According to r²SCAN+rVV10, the reaction H2(g) → H* + H* (dissociative adsorption) at the two atoms of one dimer (bare As and bare As) on bare GaAs(001)-c(4×4) (β structure) (central member of a block of dimers, supercell area 1.28 nm²) has a TS bond distance H-As, shorter of the two bonds formed in the reaction of 1.63 Å, a distance between H and As at the transition state, the longer of two bonds the reaction forms of 1.77 Å, a d(H–H) at the TS (bond cleaved) of 1.36 Å and a lower bound on the imaginary frequency of the transition state of 1221 1/cm.